compound & method & binding energy [meV/Å²] & spacing [Å] & interface dipole [eV] \\
\hline
CH/W$_{0.25}$Mo$_{0.75}$Se$_{2}$ van der Waals heterostructure & r²SCAN+rVV10 & 15.1 & 2.84 & -0.0850 \\
MgAl$_{2}$S$_{4}$/ZrS$_{3}$ van der Waals heterostructure & r²SCAN+rVV10 & 14.2 & 3.42 & -0.0342 \\